DFT results

crystal	symmetry	method	remark	highest zone-center phonon [cm⁻¹]
Pt$_2$B	P6$_3$/mmc, #194	rev-vdW-DF2	without LO-TO splitting	527
Cu2InGaS4	I-4	HSE06	without LO-TO splitting	343